Calculated properties

amorphous TiO₂ with 4.1×10¹⁴ OH/cm², aniline adsorbed, 1.46 nm² periodic slab, gas held at 10 Pa; transition-state theory on r2SCAN+rVV10 (remark: not checked against measurements; one patch of a glass that a learned potential made); base-10 logarithm of the equilibrium fractional coverage of the intact adsorbate at 250 °C, without reactions: -2.2
monoclinic ZrO2 (space group P21/c), vacancy of O next to a vacancy of O, charge -1, spin 1/2, on the O site with 4 Zr at a mean 2.21 Å and the O site with 4 Zr at a mean 2.21 Å, about Ci symmetry, nucleus: Zr with 5 O at 2.06 to 2.26 Å, with the most spin, mean of 2 alike; DD-PBE0 on HSE06 geometries; net spin within the atom's Voronoi cell: 0.280 electrons